Compound, Space group, System, Functional, "Near-Fermi-level density of states (DOS, window half-width ≈ 0.4 eV) [states/eV per atom]"
calcium cadmium silicide (CaCd3Si), P4/nmm, -, rSCAN, 0.346
Zr2CSn MAX phase, P6_3/mmc, -, DFT-r2SCAN, 0.374
zirconium tantalum tin selenide (ZrTaSnSe6), -, 2D sheet, DFT-PBE, 0.288
Sr-Mg-In-Ag compound SrMgInAg, I4/mmm, -, DFT-r2SCAN, 0.447
In2SiS, R3m, "neutral In-on-Si antisite, 28-atom cell", DFT (LDA), 0.249
chromium cadmium germanide (Cr6CdGe), Pm-3, -, DFT (LDA), 0.748
Nb-Al-Ga compound NbAl2Ga, I-4m2, -, PW91, 0.169
Ti-Ta-Al compound TiTaAl6, P4/mmm, "Sn dopant on an Al site (Sn_Al) (next to 8 Al, 2 Ta and 2 Ti), 1 out of 24", DFT-PBEsol, 0.283